DFT results

## clean m-HfO2(001), etch step ClF3(g) → ClF (near the surface, with no covalent bond to it) + F (on 1 Hf and 1 O) + F (on 2 Hf) (ClF3 breaking its Cl-F bond), 1.06 nm² cell
rev-vdW-DF2//r2SCAN+rVV10 results
remark: not checked against measurements; the surface is metastable, as it has a lower form
ΔE_rxn for the same dissociation from isolated reactants to the lowest-energy product located (not necessarily the bonding shown in the equation): -2.46 eV

## fluorinated anatase TiO2 (001) surface bearing 4.7 terminal F/nm², etch step HCl(g) → Cl (on 1 Ti) + H (on 1 O), with the surface's Ti-F formed (HCl splitting its H-Cl bond, starting over Ti and O), 1.28 nm² cell
HSE06-D3(BJ)//r2SCAN+rVV10 results
remark: not checked against measurements; other bonds change too
ΔE_rxn for the same dissociation from isolated reactants to the lowest-energy product located (not necessarily the bonding shown in the equation): -0.67 eV

## fluorinated monoclinic ZrO2(-111), with 18.0 F per nm², etch step *ZrF4 + HF(g) → *ZrF4-F + H (on 1 O) (HF splitting its H-F bond), at a site with one Zr that starts bonded to O at 1.97, O at 1.99, O at 2.24, F at 2.02, F at 2.07, F at 2.16 and F at 2.36 Å, 1.33 nm² cell
r2SCAN+rVV10 results
remark: not checked against measurements; an adsorbed atom ends beneath the surface; other bonds change too; the surface is metastable, as it has a lower form
reaction energy of the same dissociation, from separated reactants to the lowest product found (bonding may differ from the equation): 0.02 eV